{"formula": "BaSn2O3", "sg": "Imma", "xc": "DFT-PBEsol", "hole effective mass (harmonic mean over directions) [m0]": 0.342}
{"formula": "Ga7P3AsSb3", "sg": "R3m", "xc": "DFT-r2SCAN", "lowest zone-center optical phonon frequency (negative if imaginary) [cm-1]": 32.35, "lattice thermal conductivity (κ_xx + κ_yy + κ_zz)/3 at room temperature [W/(m K)]": 17.36, "κ_L perpendicular to c at room temperature [W/(m K)]": 20.43, "phonon thermal conductivity along the c-axis at room temperature [W/(m K)]": 11.23, "κ_l,avg (300 K, no isotope scattering) [W/(m K)]": 17.72}